Computed values

We ran r2SCAN meta-GGA on a substitutional Pt impurity at the Cu site (next to 10 Cu and 2 Rh) in RhCu₈ [I4/mmm] (1 in 24) and found that its substitution energy is -0.35 eV.
We ran DFT (PBEsol) on Mn2Fe2PdNi5 [Pmmm] and found that its volume per atom is 11.4 Å³/atom.